Calculated properties

With a calculation of the electrons' pair interaction (RPA screening on LDA's bands), we obtain for NiAs-type scandium monotelluride (space group P63/mmc) a screened Coulomb repulsion μ of 0.33. Calculations on NiV3Zr2 (space group P63/mmc) with a calculation of the electrons' pair interaction (RPA screening on LDA's bands) yield a screened Coulomb repulsion μ of 0.31.